## Br3I9La4 [Pm, #6]
DFT (PBEsol) results
calculated minimum direct band gap: 2.37 eV

## Cr2O3 (chromium(III) oxide) [Pbcn, #60]
r2SCAN+U results
net spin moment: 0.00 μB per atom

## hexagonal sodium bismuthide [P63/mmc, #194]
derived from the RPA on formation and cohesion (on PBEsol's orbitals) results
E_form(RPA) normalised by the number of Na atoms: -0.65 eV

## LiMn2BO4 [I-42m]
DFT (r2SCAN) results
largest site-resolved magnetic moment: 3.82 Bohr magnetons
volume magnetization μ0M: 0.00 T
energy change from FM to the most stable non-FM ordering: -237 meV per magnetic atom

## B6Mo2U [Immm, #71], NM calculation
DFT (r2SCAN) results
E_form: -0.46 eV atom⁻¹

## Ca2Mg2O8SiTi [Pmn21, #31]
the Bethe-Salpeter equation (on r2SCAN's bands) results
Bethe-Salpeter binding energy Eb of the first singlet exciton: 2.218 eV
first bright exciton energy above S1: 262 meV
energy of the first non-dark singlet exciton relative to the lowest singlet: 0.000 meV
total oscillator strength of the lowest bright exciton: 0.12 per nm³
oscillator strength f of the lowest-energy bright exciton, maximized over light polarization: 0.4 per nm³
energy of the lowest singlet exciton relative to the lowest triplet: 311.9 meV

## Hf5O13Sc2 [P1, #1]
DFT (PBE) results
calculated minimum direct band gap: 4.34 eV

## CdCrO3 [Pnma, #62]
r2SCAN+U results
net spin moment: 0.00 μB per atom